| compound | space group | system | theory | remark | result |
|---|---|---|---|---|---|
| diamond cubic Si | Fd-3m | interstitial Nb, net spin 2 μB at charge +1 and 1 μB at charge 0 | HISS | from an extrapolated curve; such barriers missed their lab check, and real ones can be far lower | classical capture barrier from the configuration-coordinate curves (electron capture at charge +1) 0.71 eV; classical capture barrier from the configuration-coordinate curves (hole capture at charge 0) 2.11 eV |
| monoclinic HfO2 | - | C_i, overall spin moment 1 μB when the defect charge is -3, 0 μB when it is -4, metastable arrangement when it is -3 | DD-r2SCAN | one charge is never the lowest (negative U); the same atoms are lower as another defect; an unsure charge correction; such barriers missed their lab check, and real ones can be far lower | classical capture barrier from the configuration-coordinate curves (electron capture at charge -3) 0.12 eV; Marcus capture barrier (electron capture at charge -3) 0.14 eV |
| InGaZnO4 | P2/m | interstitial F next to interstitial H, with its cations ordered, net spin 1 μB at charge +1 and 0 μB at charge 0 | hybrid DFT (HSE06) | the same atoms are lower as another defect; such barriers missed their lab check, and real ones can be far lower | classical capture barrier from the configuration-coordinate curves (electron capture at charge +1) 0.13 eV |
| w-AlN | - | Be_Al-V_Al, total magnetic moment 1 μB for q = -1 and 0 μB for q = -2 | DD-r2SCAN | the spin is unsure; may be a broken-symmetry spin state; the pair isn't bound at some charges; from an extrapolated curve; such barriers missed their lab check, and real ones can be far lower | classical capture barrier from the configuration-coordinate curves (hole capture at charge -2) 2.15 eV |
| quartz (SiO2) | P3_221 | P_Si, overall spin moment 1 μB when the defect charge is 0, 0 μB when it is -1, metastable arrangement when it is -1 | HISS | one charge is never the lowest (negative U); such barriers missed their lab check, and real ones can be far lower | classical capture barrier from the configuration-coordinate curves (electron capture at charge 0) 0.01 eV; Marcus capture barrier (electron capture at charge 0) 0.01 eV; Marcus capture barrier (hole capture at charge -1) 2.13 eV |
| beta-Si3N4 | - | Ge_Si-V_N, at the N site with 3 Si neighbors (average distance 1.73 Å), spin moment 1 μB in the 0 charge state and 0 μB in the -1 charge state, with the -1 charge state in a metastable structure | hybrid DFT (HSE06) | such barriers missed their lab check, and real ones can be far lower | classical capture barrier from the configuration-coordinate curves (electron capture at charge 0) 0.82 eV; Marcus capture barrier (electron capture at charge 0) 0.70 eV; Marcus capture barrier (hole capture at charge -1) 0.86 eV |
| 4H-SiC | - | Pd_Si, h configuration on the Si sublattice, M(q = 0) = 2 μ_B, M(q = -1) = 3 μ_B | HISS | from an extrapolated curve; such barriers missed their lab check, and real ones can be far lower | classical capture barrier from the configuration-coordinate curves (hole capture at charge -1) 1.69 eV |
| sapphire (Al2O3) | - | Sb_Al, total magnetic moment 0 μB for q = 0 and 1 μB for q = -1 | HISS | such barriers missed their lab check, and real ones can be far lower | classical capture barrier from the configuration-coordinate curves (electron capture at charge 0) 0.00 eV; Marcus capture barrier (electron capture at charge 0) 0.00 eV |